A (100)-oriented surface of monoclinic Mg5 O6 Zn1 (C2/m) (19.0 Å film) was studied in GGA-PBEsol, where its electron affinity equals 1.82 eV.
Within PBE+D4, the (11-20) surface of Al5P2As3 (R3m) (4.0 Å film) is found to have an electron affinity of 3.72 eV.